{"formula": "tetragonal ZrTiN2", "sg": "P4/mmm, no. 123", "xc": "linear response in r2SCAN", "λep": 1.05}
{"formula": "tetragonal La2ZnBi4", "sg": "P-4m2, no. 115", "xc": "linear response in r2SCAN", "λep": 0.32}
{"formula": "rhombohedral dibarium nitride (Ba2N)", "sg": "R-3m, no. 166", "xc": "linear response in r2SCAN", "λep": 0.40}
{"formula": "tetragonal Nb5GaB2", "sg": "I4/mcm, no. 140", "xc": "linear response in r2SCAN", "λep": 0.30}